clean Mo(110), reaction [C4H10N]* + MoO2Cl2 → Cl* + [C4H10N]MoO2Cl* at a full inhibitor layer of butylamine (bound by BuNH2 → C4H10N* + ½ H2; 5.9 per nm²), 1.54 nm² of surface per supercell / r²SCAN+rVV10 (remark: not checked against measurements; other bonds change too) / reaction energy (from the separated reactants to the adsorbed products) -2.75 eV / reaction energy (from the separated reactants to the separated products) 0.28 eV
the reaction HCN* → CN* + H* on Ru(10-11) / rev-vdW-DF2 (remark: not checked against measurements) / reaction energy (each species adsorbed separately) -0.34 eV